DFT results

compound & space group & functional & result \\
\hline
Ca6Mg23 & Fm-3m & DFT-PBEsol & density 1.75 g/cm³; energy above competing phases 10 meV/atom; states at Fermi level 0.61 per eV per atom \\
K$_{2}$BaAuBO$_{3}$ & P6$_{3}$/mmc & DFT-r2SCAN & density 4.30 g/cm³; energy above competing phases 72 meV/atom; cohesive energy 4.75 eV/atom \\
Ta$_{32}$Se$_{5}$S$_{8}$ & C2/m & r2SCAN+rVV10 & density 13.54 g/cm³; energy above competing phases 40 meV/atom; cohesive energy 7.32 eV/atom; states at Fermi level 0.45 per eV per atom \\
Zn$_{8}$I$_{2}$O$_{15}$ & P$\bar{3}$1m & DFT-r2SCAN & density 6.35 g/cm³; energy above competing phases 115 meV/atom; cohesive energy 3.32 eV/atom \\